crystal, case, theory, "shortest interfacial F-W bond, adsorbate F to substrate W [Å]", "shortest interfacial B-O bond, adsorbate B to substrate O [Å]", largest B-F bond length change upon adsorption [Å]
"BF3 on θ = 0.5 ML O (threefold hollows, 2×1) on W(110)", "coverage 0.88 × 10¹⁴ cm⁻², molecular state", r2SCAN+rVV10, 2.21, 1.54, 0.184